Calculated properties

Task: estimate the unimolecular rate theory on CCSD(T)//PBE0-D3(BJ) result for gaseous Al(CH3CH(CH3)O)(C2H5)2 (10 Pa in 100 Pa of N2) (remark: the same calculation in ωB97M-V missed its lab check on main-group rates).
Answer: log10 k_uni (k_uni in s⁻¹, summed over all one-step decomposition channels) at 100 °C -9.4, log10 k_uni (k_uni in s⁻¹, summed over all one-step decomposition channels) at 200 °C -4.7, log10 k_uni (k_uni in s⁻¹, summed over all one-step decomposition channels) at 300 °C -1.5, log10 k_uni (k_uni in s⁻¹, summed over all one-step decomposition channels) at 400 °C 0.7 and decomposition temperature at a total one-step unimolecular rate of 0.01 s⁻¹ 285 °C

Task: estimate the unimolecular rate theory on CCSD(T)//PBE0-D3(BJ) result for gaseous CH3CH2OH (10 Pa in 100 Pa of N2) (remark: the same calculation in ωB97M-V missed its lab check on main-group rates).
Answer: log10 k_uni (k_uni in s⁻¹, summed over all one-step decomposition channels) at 100 °C -25.4, log10 k_uni (k_uni in s⁻¹, summed over all one-step decomposition channels) at 200 °C -17.1, log10 k_uni (k_uni in s⁻¹, summed over all one-step decomposition channels) at 300 °C -11.8, log10 k_uni (k_uni in s⁻¹, summed over all one-step decomposition channels) at 400 °C -7.9 and decomposition temperature at a total one-step unimolecular rate of 0.01 s⁻¹ 650 °C

Q: What does unimolecular rate theory on ωB97M-V//PBE0-D3(BJ) give for gaseous Al(CH3CH(CH2)CH3)2F (10 Pa in 100 Pa of N2) (remark: this method missed its lab check on main-group rates)?
A: The log10 k_uni (k_uni in s⁻¹, summed over all one-step decomposition channels) at 100 °C is -4.2, the log10 k_uni (k_uni in s⁻¹, summed over all one-step decomposition channels) at 200 °C is -0.6, the log10 k_uni (k_uni in s⁻¹, summed over all one-step decomposition channels) at 300 °C is 1.8, the log10 k_uni (k_uni in s⁻¹, summed over all one-step decomposition channels) at 400 °C is 3.5 and the decomposition temperature at a total one-step unimolecular rate of 0.01 s⁻¹ is 155 °C.

Task: estimate the unimolecular rate theory on PBE0-D3(BJ) result for gaseous Al(dmap)(CH3)2 (10 Pa in 100 Pa of N2, dmap: 1-dimethylamino-2-propoxide) (remark: the same calculation in ωB97M-V missed its lab check on main-group rates).
Answer: log10 k_uni (k_uni in s⁻¹, summed over all one-step decomposition channels) at 100 °C -19.3, log10 k_uni (k_uni in s⁻¹, summed over all one-step decomposition channels) at 200 °C -12.5, log10 k_uni (k_uni in s⁻¹, summed over all one-step decomposition channels) at 300 °C -7.9, log10 k_uni (k_uni in s⁻¹, summed over all one-step decomposition channels) at 400 °C -4.2 and decomposition temperature at a total one-step unimolecular rate of 0.01 s⁻¹ 470 °C

Q: What does unimolecular rate theory on ωB97M-V//PBE0-D3(BJ) give for gaseous Al(N(CH3)2)F2 (10 Pa in 100 Pa of N2) (remark: this method missed its lab check on main-group rates)?
A: The log10 k_uni (k_uni in s⁻¹, summed over all one-step decomposition channels) at 100 °C is -10.0, the log10 k_uni (k_uni in s⁻¹, summed over all one-step decomposition channels) at 200 °C is -5.0, the log10 k_uni (k_uni in s⁻¹, summed over all one-step decomposition channels) at 300 °C is -1.8, the log10 k_uni (k_uni in s⁻¹, summed over all one-step decomposition channels) at 400 °C is 0.5 and the decomposition temperature at a total one-step unimolecular rate of 0.01 s⁻¹ is 295 °C.

Q: What does unimolecular rate theory on CCSD(T)//PBE0-D3(BJ) give for gaseous AlH2(acac) (10 Pa in 100 Pa of N2, acac: acetylacetonate) (remark: the same calculation in ωB97M-V missed its lab check on main-group rates)?
A: The log10 k_uni (k_uni in s⁻¹, summed over all one-step decomposition channels) at 100 °C is -15.0, the log10 k_uni (k_uni in s⁻¹, summed over all one-step decomposition channels) at 200 °C is -9.1, the log10 k_uni (k_uni in s⁻¹, summed over all one-step decomposition channels) at 300 °C is -5.3, the log10 k_uni (k_uni in s⁻¹, summed over all one-step decomposition channels) at 400 °C is -2.5 and the decomposition temperature at a total one-step unimolecular rate of 0.01 s⁻¹ is 425 °C.

Task: estimate the unimolecular rate theory on r²SCAN-D4//PBE0-D3(BJ) result for gaseous BHI2 (10 Pa in 100 Pa of N2) (remark: the same calculation in ωB97M-V missed its lab check on main-group rates).
Answer: log10 k_uni (k_uni in s⁻¹, summed over all one-step decomposition channels) at 100 °C -33.3, log10 k_uni (k_uni in s⁻¹, summed over all one-step decomposition channels) at 200 °C -23.8, log10 k_uni (k_uni in s⁻¹, summed over all one-step decomposition channels) at 300 °C -17.7 and log10 k_uni (k_uni in s⁻¹, summed over all one-step decomposition channels) at 400 °C -13.4

Task: estimate the unimolecular rate theory on r²SCAN-D4//PBE0-D3(BJ) result for gaseous Hf(CH3O)(MeCp)2(CH3) (10 Pa in 100 Pa of N2) (remark: the same calculation in ωB97M-V missed its lab check on main-group rates).
Answer: log10 k_uni (k_uni in s⁻¹, summed over all one-step decomposition channels) at 100 °C -8.3, log10 k_uni (k_uni in s⁻¹, summed over all one-step decomposition channels) at 200 °C -4.0, log10 k_uni (k_uni in s⁻¹, summed over all one-step decomposition channels) at 300 °C -1.2, log10 k_uni (k_uni in s⁻¹, summed over all one-step decomposition channels) at 400 °C 0.8 and decomposition temperature at a total one-step unimolecular rate of 0.01 s⁻¹ 265 °C

Task: estimate the unimolecular rate theory on ωB97M-V//PBE0-D3(BJ) result for gaseous AlH2I (10 Pa in 100 Pa of N2) (remark: this method missed its lab check on main-group rates).
Answer: log10 k_uni (k_uni in s⁻¹, summed over all one-step decomposition channels) at 100 °C -24.7, log10 k_uni (k_uni in s⁻¹, summed over all one-step decomposition channels) at 200 °C -17.2, log10 k_uni (k_uni in s⁻¹, summed over all one-step decomposition channels) at 300 °C -12.3, log10 k_uni (k_uni in s⁻¹, summed over all one-step decomposition channels) at 400 °C -8.9 and decomposition temperature at a total one-step unimolecular rate of 0.01 s⁻¹ 780 °C

Task: estimate the unimolecular rate theory on ωB97M(2)//PBE0-D3(BJ) result for gaseous Al(dmap)I2 (10 Pa in 100 Pa of N2, dmap: 1-dimethylamino-2-propoxide) (remark: the same calculation in ωB97M-V missed its lab check on main-group rates).
Answer: log10 k_uni (k_uni in s⁻¹, summed over all one-step decomposition channels) at 100 °C -23.4, log10 k_uni (k_uni in s⁻¹, summed over all one-step decomposition channels) at 200 °C -15.4, log10 k_uni (k_uni in s⁻¹, summed over all one-step decomposition channels) at 300 °C -10.1, log10 k_uni (k_uni in s⁻¹, summed over all one-step decomposition channels) at 400 °C -6.1 and decomposition temperature at a total one-step unimolecular rate of 0.01 s⁻¹ 530 °C

Task: estimate the unimolecular rate theory on PBE0-D3(BJ) result for gaseous Al(N(CH3)2)2(CH3) (10 Pa in 100 Pa of N2) (remark: the same calculation in ωB97M-V missed its lab check on main-group rates).
Answer: log10 k_uni (k_uni in s⁻¹, summed over all one-step decomposition channels) at 100 °C -10.9, log10 k_uni (k_uni in s⁻¹, summed over all one-step decomposition channels) at 200 °C -5.9, log10 k_uni (k_uni in s⁻¹, summed over all one-step decomposition channels) at 300 °C -2.5, log10 k_uni (k_uni in s⁻¹, summed over all one-step decomposition channels) at 400 °C -0.2 and decomposition temperature at a total one-step unimolecular rate of 0.01 s⁻¹ 320 °C

Q: What does unimolecular rate theory on PBE0-D3(BJ) give for gaseous AlH2(CH2CHCH2) (10 Pa in 100 Pa of N2) (remark: the same calculation in ωB97M-V missed its lab check on main-group rates)?
A: The log10 k_uni (k_uni in s⁻¹, summed over all one-step decomposition channels) at 100 °C is -4.0, the log10 k_uni (k_uni in s⁻¹, summed over all one-step decomposition channels) at 200 °C is -0.3, the log10 k_uni (k_uni in s⁻¹, summed over all one-step decomposition channels) at 300 °C is 2.0, the log10 k_uni (k_uni in s⁻¹, summed over all one-step decomposition channels) at 400 °C is 3.5 and the decomposition temperature at a total one-step unimolecular rate of 0.01 s⁻¹ is 145 °C.

Q: What does unimolecular rate theory on r²SCAN-D4//PBE0-D3(BJ) give for gaseous AlH2Cl (10 Pa in 100 Pa of N2) (remark: the same calculation in ωB97M-V missed its lab check on main-group rates)?
A: The log10 k_uni (k_uni in s⁻¹, summed over all one-step decomposition channels) at 100 °C is -29.1, the log10 k_uni (k_uni in s⁻¹, summed over all one-step decomposition channels) at 200 °C is -20.5, the log10 k_uni (k_uni in s⁻¹, summed over all one-step decomposition channels) at 300 °C is -14.9 and the log10 k_uni (k_uni in s⁻¹, summed over all one-step decomposition channels) at 400 °C is -11.0.

Q: What does unimolecular rate theory on r²SCAN-D4//PBE0-D3(BJ) give for gaseous Al(CH3CH(CH2)CH3)2(iPr-amd) (10 Pa in 100 Pa of N2, iPr-amd: N,N'-diisopropylacetamidinate) (remark: the same calculation in ωB97M-V missed its lab check on main-group rates)?
A: The log10 k_uni (k_uni in s⁻¹, summed over all one-step decomposition channels) at 100 °C is -11.6, the log10 k_uni (k_uni in s⁻¹, summed over all one-step decomposition channels) at 200 °C is -6.4, the log10 k_uni (k_uni in s⁻¹, summed over all one-step decomposition channels) at 300 °C is -3.0, the log10 k_uni (k_uni in s⁻¹, summed over all one-step decomposition channels) at 400 °C is -0.6 and the decomposition temperature at a total one-step unimolecular rate of 0.01 s⁻¹ is 335 °C.

Task: estimate the unimolecular rate theory on ωB97M(2)//PBE0-D3(BJ) result for gaseous Al(CH3CH(CH2)CH3)3 (10 Pa in 100 Pa of N2) (remark: the same calculation in ωB97M-V missed its lab check on main-group rates).
Answer: log10 k_uni (k_uni in s⁻¹, summed over all one-step decomposition channels) at 100 °C -2.3, log10 k_uni (k_uni in s⁻¹, summed over all one-step decomposition channels) at 200 °C 1.1, log10 k_uni (k_uni in s⁻¹, summed over all one-step decomposition channels) at 300 °C 3.3, log10 k_uni (k_uni in s⁻¹, summed over all one-step decomposition channels) at 400 °C 4.9 and decomposition temperature at a total one-step unimolecular rate of 0.01 s⁻¹ 110 °C

Task: estimate the unimolecular rate theory on PBE0-D3(BJ) result for gaseous HCOOH (10 Pa in 100 Pa of N2) (remark: the same calculation in ωB97M-V missed its lab check on main-group rates).
Answer: log10 k_uni (k_uni in s⁻¹, summed over all one-step decomposition channels) at 100 °C -26.2, log10 k_uni (k_uni in s⁻¹, summed over all one-step decomposition channels) at 200 °C -18.0, log10 k_uni (k_uni in s⁻¹, summed over all one-step decomposition channels) at 300 °C -12.8, log10 k_uni (k_uni in s⁻¹, summed over all one-step decomposition channels) at 400 °C -9.1 and decomposition temperature at a total one-step unimolecular rate of 0.01 s⁻¹ 755 °C

Q: What does unimolecular rate theory on CCSD(T)//PBE0-D3(BJ) give for gaseous Ta(CH3O)5 (10 Pa in 100 Pa of N2) (remark: the same calculation in ωB97M-V missed its lab check on main-group rates; faster routes may be missing)?
A: The log10 k_uni (k_uni in s⁻¹, summed over all one-step decomposition channels) at 100 °C is -18.3, the log10 k_uni (k_uni in s⁻¹, summed over all one-step decomposition channels) at 200 °C is -10.1, the log10 k_uni (k_uni in s⁻¹, summed over all one-step decomposition channels) at 300 °C is -5.3, the log10 k_uni (k_uni in s⁻¹, summed over all one-step decomposition channels) at 400 °C is -2.6 and the decomposition temperature at a total one-step unimolecular rate of 0.01 s⁻¹ is 430 °C.

Q: What does unimolecular rate theory on PBE0-D3(BJ) give for gaseous Al(CH3CH(CH3)O)Cl2 (10 Pa in 100 Pa of N2) (remark: the same calculation in ωB97M-V missed its lab check on main-group rates)?
A: The log10 k_uni (k_uni in s⁻¹, summed over all one-step decomposition channels) at 100 °C is -5.5, the log10 k_uni (k_uni in s⁻¹, summed over all one-step decomposition channels) at 200 °C is -0.6, the log10 k_uni (k_uni in s⁻¹, summed over all one-step decomposition channels) at 300 °C is 2.1, the log10 k_uni (k_uni in s⁻¹, summed over all one-step decomposition channels) at 400 °C is 3.8 and the decomposition temperature at a total one-step unimolecular rate of 0.01 s⁻¹ is 165 °C.

Task: estimate the unimolecular rate theory on r²SCAN-D4//PBE0-D3(BJ) result for gaseous AlH(N(CH3)2)2 (10 Pa in 100 Pa of N2) (remark: the same calculation in ωB97M-V missed its lab check on main-group rates).
Answer: log10 k_uni (k_uni in s⁻¹, summed over all one-step decomposition channels) at 100 °C -9.6, log10 k_uni (k_uni in s⁻¹, summed over all one-step decomposition channels) at 200 °C -4.8, log10 k_uni (k_uni in s⁻¹, summed over all one-step decomposition channels) at 300 °C -1.6, log10 k_uni (k_uni in s⁻¹, summed over all one-step decomposition channels) at 400 °C 0.6 and decomposition temperature at a total one-step unimolecular rate of 0.01 s⁻¹ 285 °C

Task: estimate the unimolecular rate theory on PBE0-D3(BJ) result for gaseous Ta(CH3)3Cl2 (10 Pa in 100 Pa of N2) (remark: the same calculation in ωB97M-V missed its lab check on main-group rates; faster routes may be missing).
Answer: log10 k_uni (k_uni in s⁻¹, summed over all one-step decomposition channels) at 100 °C -8.5, log10 k_uni (k_uni in s⁻¹, summed over all one-step decomposition channels) at 200 °C -3.7, log10 k_uni (k_uni in s⁻¹, summed over all one-step decomposition channels) at 300 °C -0.6, log10 k_uni (k_uni in s⁻¹, summed over all one-step decomposition channels) at 400 °C 1.6 and decomposition temperature at a total one-step unimolecular rate of 0.01 s⁻¹ 250 °C

Task: estimate the unimolecular rate theory on PBE0-D3(BJ) result for gaseous Al(C2H5)Br2 (10 Pa in 100 Pa of N2) (remark: the same calculation in ωB97M-V missed its lab check on main-group rates).
Answer: log10 k_uni (k_uni in s⁻¹, summed over all one-step decomposition channels) at 100 °C -8.4, log10 k_uni (k_uni in s⁻¹, summed over all one-step decomposition channels) at 200 °C -4.0, log10 k_uni (k_uni in s⁻¹, summed over all one-step decomposition channels) at 300 °C -1.0, log10 k_uni (k_uni in s⁻¹, summed over all one-step decomposition channels) at 400 °C 1.0 and decomposition temperature at a total one-step unimolecular rate of 0.01 s⁻¹ 265 °C

Q: What does unimolecular rate theory on ωB97M-V//PBE0-D3(BJ) give for gaseous SiH3N(CH3)2 (10 Pa in 100 Pa of N2) (remark: this method missed its lab check on main-group rates)?
A: The log10 k_uni (k_uni in s⁻¹, summed over all one-step decomposition channels) at 100 °C is -22.4, the log10 k_uni (k_uni in s⁻¹, summed over all one-step decomposition channels) at 200 °C is -14.8, the log10 k_uni (k_uni in s⁻¹, summed over all one-step decomposition channels) at 300 °C is -9.8, the log10 k_uni (k_uni in s⁻¹, summed over all one-step decomposition channels) at 400 °C is -6.3 and the decomposition temperature at a total one-step unimolecular rate of 0.01 s⁻¹ is 575 °C.

Task: estimate the unimolecular rate theory on r²SCAN-D4//PBE0-D3(BJ) result for gaseous CH2F2 (10 Pa in 100 Pa of N2) (remark: the same calculation in ωB97M-V missed its lab check on main-group rates).
Answer: log10 k_uni (k_uni in s⁻¹, summed over all one-step decomposition channels) at 100 °C -33.9, log10 k_uni (k_uni in s⁻¹, summed over all one-step decomposition channels) at 200 °C -24.1, log10 k_uni (k_uni in s⁻¹, summed over all one-step decomposition channels) at 300 °C -17.7 and log10 k_uni (k_uni in s⁻¹, summed over all one-step decomposition channels) at 400 °C -13.2

Q: What does unimolecular rate theory on PBE0-D3(BJ) give for gaseous Al(CH3CH(CH3)O)I2 (10 Pa in 100 Pa of N2) (remark: the same calculation in ωB97M-V missed its lab check on main-group rates)?
A: The log10 k_uni (k_uni in s⁻¹, summed over all one-step decomposition channels) at 100 °C is -6.1, the log10 k_uni (k_uni in s⁻¹, summed over all one-step decomposition channels) at 200 °C is -0.9, the log10 k_uni (k_uni in s⁻¹, summed over all one-step decomposition channels) at 300 °C is 2.0, the log10 k_uni (k_uni in s⁻¹, summed over all one-step decomposition channels) at 400 °C is 3.6 and the decomposition temperature at a total one-step unimolecular rate of 0.01 s⁻¹ is 175 °C.

Q: What does unimolecular rate theory on ωB97M(2)//PBE0-D3(BJ) give for gaseous Al(CH2CHCH2)(N(CH3)2)2 (10 Pa in 100 Pa of N2) (remark: the same calculation in ωB97M-V missed its lab check on main-group rates)?
A: The log10 k_uni (k_uni in s⁻¹, summed over all one-step decomposition channels) at 100 °C is -9.7, the log10 k_uni (k_uni in s⁻¹, summed over all one-step decomposition channels) at 200 °C is -4.9, the log10 k_uni (k_uni in s⁻¹, summed over all one-step decomposition channels) at 300 °C is -1.8, the log10 k_uni (k_uni in s⁻¹, summed over all one-step decomposition channels) at 400 °C is 0.4 and the decomposition temperature at a total one-step unimolecular rate of 0.01 s⁻¹ is 295 °C.

Q: What does unimolecular rate theory on PBE0-D3(BJ) give for gaseous Al(CH3CH(CH2)CH3)2(CH3) (10 Pa in 100 Pa of N2) (remark: the same calculation in ωB97M-V missed its lab check on main-group rates)?
A: The log10 k_uni (k_uni in s⁻¹, summed over all one-step decomposition channels) at 100 °C is -1.7, the log10 k_uni (k_uni in s⁻¹, summed over all one-step decomposition channels) at 200 °C is 1.4, the log10 k_uni (k_uni in s⁻¹, summed over all one-step decomposition channels) at 300 °C is 3.5, the log10 k_uni (k_uni in s⁻¹, summed over all one-step decomposition channels) at 400 °C is 4.9 and the decomposition temperature at a total one-step unimolecular rate of 0.01 s⁻¹ is 90 °C.